| compound | case | theory | remark | log10 of the reaction probability per collision from the gas (300 °C, if the layer doesn't block it) |
|---|---|---|---|---|
| reaction Mo(CH2CHCH2)Cp(CO)2* → Mo(CH2CHCH2)Cp(CO)* + CO* on Mo(110) precovered with 9.1 CO per nm² | slab cell with a surface area of 1.75 nm² | harmonic transition-state theory on optB88-vdW//rev-vdW-DF2 | the same calculation in rev-vdW-DF2 missed its lab check on clean surfaces' barriers; any barrier to entering the layer is left out; may be too fast, as any rise to the separated fragments isn't counted | 0.0 |
| reaction chd* → cyclo[CH2CHCHCHCHCH]* + H* on Rh(111) precovered with 11.9 H per nm² | 1.01 nm² cell, chd: 1,3-cyclohexadiene | harmonic transition-state theory on optB88-vdW//rev-vdW-DF2 | the same calculation in rev-vdW-DF2 missed its lab check on clean surfaces' barriers; any barrier to entering the layer is left out; may be too fast, as any rise to the separated fragments isn't counted | 0.0 |
| the reaction HCOOH* → HCO* + OH* on Ru(0001) precovered with 1.3 dmbd per nm² | 1.59 nm² cell, dmbd: 2,3-dimethylbutadiene | harmonic transition-state theory on optB88-vdW//rev-vdW-DF2 | the same calculation in rev-vdW-DF2 missed its lab check on clean surfaces' barriers; any barrier to entering the layer is left out | 0.0 |